compound; system; functional; remark; result
clean NiAl(110); "surface Al atom (bonded to 6 Ni and 4 Al; level with the surface's top heavy atom; one of 8 alike)"; PBEsol ΔSCF on r2SCAN+rVV10 geometries; "its lab check passed, but had no case like this; its calibration, in a metal, may not carry over"; binding energy Eb of the aluminum 2p3/2 level with respect to the Fermi energy after calibration to one experimental line 72.36 eV
clean α-Al2O3(0001); "surface Al atom (bonded to 3 O, and to C and Zn of the adsorbate; 0.3 Å above the adsorbate-free surface's top heavy atom) beside intact adsorbed ZnEt2, surface concentration Γ = 0.73 nm⁻²"; PBEsol ΔSCF on r2SCAN+rVV10 geometries; "its lab check passed, but had no case like this; its calibration, in a metal, may not carry over; at best metastable, as a reacted form is lower"; EB(Al 2p3/2) (adsorbate-free surface E_vac = 0, calibrated to one experimental line) 78.68 eV